{"compound": "Ti_Si close to the Si4O5N2–Si(001) interface", "system": "depth in Si = 3.1 Å, relative to interface 1", "method": "HSE06", "remark": "one site in one model; shallow levels aren't counted", "charge state of lowest formation energy with EF at the silicon valence band edge [e]": 0.00, "q(EF = EC), Si [e]": -1}
{"compound": "model 3 of an F-containing O vacancy near the interface of SiO2 on Si(001)", "system": "a-SiO2 side of interface 1, d = 0.4 Å", "method": "TASK", "remark": "one site in one model; shallow levels aren't counted; the passivant doesn't stay bonded at the defect; its rebonding leaves an atom further out short of a bond; its depth differs with its charge", "charge state of lowest formation energy with EF at the silicon valence band edge [e]": 0.00, "q(EF = EC), Si [e]": -1}